Q: What does PET-OMat-S (machine-learned potential) give for LaPt2Zn4 (space group P42/mnm) (remark: without LO-TO splitting)?
A: The highest Γ-point phonon frequency is 191 cm-1.

Task: estimate the rMS-RPBEl result for a neutral Se monovacancy (next to 2 Hf and 1 Zr) in HfZrSe3Te (space group C2/m) (supercell size: 36 atoms, reference: pure elements) (remark: doubtful: it includes the strain energy of another functional's geometry).
Answer: E_f 2.52 eV

Task: estimate the DD-PBE0 result for a neutral Y monovacancy (site 3 of 3) in Y6TaNbO14 (space group C2/m) (cell size N_atoms = 44).
Answer: calculated occupied-unoccupied gap 2.705 eV, net spin magnetic moment per cell 3 μ_B and maximum local spin moment 0.862 μ_B

Q: What does r2SCAN give for a (100)-oriented surface of PdCu5 (space group Cmmm) (5.5-Å-thick slab)?
A: The avg. NN distance rNN is 2.505 Å, the film thickness (nucleus to nucleus) is 3.771 Å and the smallest interatomic separation is 2.454 Å.